r2SCAN predicts that the Ti-V-Sn compound Ti₃V₃Sn₂ in #155 has a Ti-3d N(E_F) per eV per Ti atom of 1.09, a V-3d N(E_F) per eV per V atom of 0.91, a Sn-5s N(E_F) per eV per Sn atom of 0.011 and a Sn-5p N(E_F) per eV per Sn atom of 0.14.

r2SCAN predicts that the V-Mo-Al compound V₂Mo₃Al in #12 has a V-3d N(E_F) per eV per V atom of 1.05, a Mo-4d N(E_F) per eV per Mo atom of 0.48 and an Al-3p N(E_F) per eV per Al atom of 0.26.

r2SCAN gives LaRh₂GeSb in #129 a La-5d N(E_F) per eV per La atom of 0.64, a La-4f N(E_F) per eV per La atom of 0.069, a Rh-4d N(E_F) per eV per Rh atom of 0.59, a Ge-4s N(E_F) per eV per Ge atom of 0.020, a Ge-4p N(E_F) per eV per Ge atom of 0.32 and a Sb-5s N(E_F) per eV per Sb atom of 0.014.

r2SCAN gives the titanium zinc silicide Ti₄ZnSi₇ in #119 a Ti-3d N(E_F) per eV per Ti atom of 0.83, a Zn-3d N(E_F) per eV per Zn atom of 0.025 and a Si-3p N(E_F) per eV per Si atom of 0.11.

r2SCAN gives the Cu-Ga compound Cu₈Ga₃ in #12 a Cu-3d N(E_F) per eV per Cu atom of 0.092, a Ga-4s N(E_F) per eV per Ga atom of 0.074 and a Ga-4p N(E_F) per eV per Ga atom of 0.42.

r2SCAN gives the yttrium copper selenide Y₂CuSe₄ in #11 an Y-4d N(E_F) per eV per Y atom of 0.019, a Cu-3d N(E_F) per eV per Cu atom of 0.053 and a Se-4p N(E_F) per eV per Se atom of 0.090.

r2SCAN predicts that Zr5Sn3C in P63/mcm has a Zr-4d N(E_F) per eV per Zr atom of 0.96, a Sn-5s N(E_F) per eV per Sn atom of 0.006, a Sn-5p N(E_F) per eV per Sn atom of 0.15 and a C-2p N(E_F) per eV per C atom of 0.17.

r2SCAN predicts that the Ti-Mo-Pt compound Ti₅MoPt₄ in #123 has a Ti-3d N(E_F) per eV per Ti atom of 1.31, a Mo-4d N(E_F) per eV per Mo atom of 0.68 and a Pt-5d N(E_F) per eV per Pt atom of 0.32.

r2SCAN predicts that ScTi in Pbcm has a Sc-3d N(E_F) per eV per Sc atom of 0.25 and a Ti-3d N(E_F) per eV per Ti atom of 0.22.

r2SCAN predicts that the Ba-Ca-Rh compound BaCa₄Rh in #15 has a Ba-5d N(E_F) per eV per Ba atom of 1.16, a Ca-3d N(E_F) per eV per Ca atom of 0.39 and a Rh-4d N(E_F) per eV per Rh atom of 0.12.

r2SCAN predicts that YSc2PtAu2In3 in Amm2 has an Y-4d N(E_F) per eV per Y atom of 0.57, a Sc-3d N(E_F) per eV per Sc atom of 0.72, a Pt-5d N(E_F) per eV per Pt atom of 0.13, an Au-5d N(E_F) per eV per Au atom of 0.057, an In-5s N(E_F) per eV per In atom of 0.021 and an In-5p N(E_F) per eV per In atom of 0.34.

r2SCAN predicts that Sc3Mn2Co7 in R-3m has a Sc-3d N(E_F) per eV per Sc atom of 0.47, a Mn-3d N(E_F) per eV per Mn atom of 0.37 and a Co-3d N(E_F) per eV per Co atom of 0.84.